DFT-r2SCAN run on La4Zr3O12 in P1 (remark: signs depend on the cell's orientation) finished: second-harmonic coefficient (d11) = -1.52 pm/V, second-harmonic coefficient (d31) = 0.62 pm/V, second-harmonic coefficient (d33) = -0.55 pm/V, second-harmonic coefficient (d12) = -0.53 pm/V, second-harmonic coefficient (d22) = 0.42 pm/V, second-harmonic coefficient (d16) = -0.39 pm/V
DFT-r2SCAN run on Cu3TaTeS3 in R3m (remark: signs depend on the cell's orientation) finished: second-harmonic coefficient (d33) = 13.2 pm/V, second-harmonic coefficient (d31) = -12.2 pm/V, second-harmonic coefficient (d22) = -1.21 pm/V
DFT-r2SCAN run on monoclinic La₃Y₁₃O₂₄ in C2, no. 5 (remark: signs depend on the cell's orientation) finished: second-harmonic coefficient (d16) = -0.70 pm/V, second-harmonic coefficient (d23) = 0.43 pm/V, second-harmonic coefficient (d22) = 0.09 pm/V, second-harmonic coefficient (d14) = -0.03 pm/V
DFT-r2SCAN run on Ca2MgAs2 in Cmc21 (remark: signs depend on the cell's orientation) finished: second-harmonic coefficient (d32) = -10.5 pm/V, second-harmonic coefficient (d33) = -5.17 pm/V, second-harmonic coefficient (d31) = 4.96 pm/V
DFT-r2SCAN run on dehydrated K-natrolite (K₂Al₂Si₃O₁₀) (remark: signs depend on the cell's orientation) finished: second-harmonic coefficient (d33) = -0.14 pm/V, second-harmonic coefficient (d31) = 0.07 pm/V, second-harmonic coefficient (d32) = 0.02 pm/V
DFT-r2SCAN run on ε-indium(II) selenide (remark: signs depend on the cell's orientation) finished: second-harmonic coefficient (d22) = -38.9 pm/V
DFT-r2SCAN run on orthorhombic LiH₂PO₃ (lithium dihydrogen phosphite) in Pna2₁, no. 33 (remark: signs depend on the cell's orientation) finished: second-harmonic coefficient (d33) = 0.46 pm/V, second-harmonic coefficient (d31) = -0.24 pm/V, second-harmonic coefficient (d32) = 0.10 pm/V
DFT-r2SCAN run on zinc-blende gallium mononitride in F-43m, no. 216 (remark: signs depend on the cell's orientation) finished: second-harmonic coefficient (d14) = 5.09 pm/V